Computed values

reaction Ru(tmm)(CO)3* → Ru(tmm)(CO)2* + CO* on Ru(10-15), tmm: trimethylenemethane by r²SCAN+rVV10//rev-vdW-DF2 (remark: the same calculation in rev-vdW-DF2 missed its lab check; an earlier saddle may be higher; it probably has a faster way to split; the saddle is mainly another motion than the bond's breaking) -> forward barrier Ea,fwd, referenced to the adsorbed reactant 0.13 eV, TS energy vs. gas-phase reactant -5.29 eV